{"compound": "tetragonal (P42/nmc) ZrO2 with Cr on 18.8% of the cation sites and compensating vacancies on 4.69% of the O sites", "system": "stress-free, one quasi-random Zr26Cr6O61 cell", "method": "r2SCAN+rVV10", "remark": "the tetragonal cell is distorted, and is tetragonal only on average", "CN_eff(Cr)": 5.3, "mean Cr bond length [Å]": 1.983, "CN_eff(Zr)": 6.7, "mean Zr bond length [Å]": 2.144, "CN_eff(O)": 3.3, "mean O bond length [Å]": 2.113}